Ba2ScTaO6 in Pmm2 | DFT (PBEsol) (remark: doubtful: it includes the strain energy of another functional's geometry) | E_form -3.23 eV per atom
α-titanium in P6₃/mmc, ε_[1-100] = +1%, uniaxial | DFT (PBE) | mean ε_trans -0.339 %